Task: estimate the PET-OMat-S (machine-learned potential) result for rhombohedral SnPb₂Si (space group R3m) (remark: doubtful: the cell and its end members may not have kept one structure).
Answer: energy of mixing ΔE_mix (reference states: SnSi₃ and SnPb₃, both in space group R3m) 134.1 meV atom⁻¹